Computed values

r2SCAN meta-GGA run on RuS2 (ruthenium disulphide) in Pnnm finished: formation energy from the elements = -0.7 eV atom⁻¹; vs experimental value: RuS2 (Pa-3): formation enthalpy = -47 kcal/mol, or -0.679 eV/atom (298 K)
r2SCAN+rVV10 run on GeTeS in P21/c finished: formation energy from the elements = -0.2 eV atom⁻¹